First-principles data

Q: What does transition-state theory on rev-vdW-DF2//r2SCAN+rVV10 give for the reaction Ru(tmm)(CO)3 → Ru(tmm)(CO)2* + CO (Ru(tmm)(CO)3 = tricarbonyl(trimethylenemethane)ruthenium) at a full inhibitor layer of butylamine (bound by BuNH2 → C4H11N*; 1.7 per nm²), less one molecule per cell, on amorphous Si3N4 with 4.3×10¹⁴ cm⁻² NH2 and 4.3×10¹⁴ cm⁻² NH (surface cell area 1.16 nm², p = 10 Pa) (remark: not checked against measurements; its edge-sharing tetrahedra may be unusually reactive; one patch of a glass that a learned potential made; other bonds change too; the slab has a lower form; with estimated vibrations)?
A: The EA (Arrhenius) for volatile product desorption at 250 °C is 0.14 eV and the log10 of the rate coefficient for desorption of the gaseous product in s⁻¹ at 250 °C is 12.9.

Task: estimate the transition-state theory on optB88-vdW//r2SCAN+rVV10 result for the reaction O-H* + Ru(EtCp)(NC4H4) → O-Ru(EtCp)* + pyrrole (Ru(EtCp)(NC4H4) = (ethylcyclopentadienyl)(pyrrolyl)ruthenium) on amorphous HfO2 with 6.7 OH/nm² (surface cell area 1.19 nm², p = 10 Pa) (remark: not checked against measurements; one patch of a glass that a learned potential made).
Answer: EA (Arrhenius) for volatile product desorption at 250 °C 0.64 eV and log10 of the rate coefficient for desorption of the gaseous product in s⁻¹ at 250 °C 11.2

Task: estimate the transition-state theory on ωB97M-V//r2SCAN+rVV10 result for the reaction O-H* + RuCp2 → O-Ru(C5H5)* + CpH (RuCp2 = bis(cyclopentadienyl)ruthenium) on amorphous SiO2 with 4.1 OH/nm² (surface cell area 1.45 nm², p = 10 Pa) (remark: not checked against measurements; includes a surface proton's move; one patch of a glass that a learned potential made; the reference surface relaxed to a lower form; the slab has a lower form).
Answer: EA (Arrhenius) for volatile product desorption at 250 °C 0.82 eV and log10 of the rate coefficient for desorption of the gaseous product in s⁻¹ at 250 °C 10.1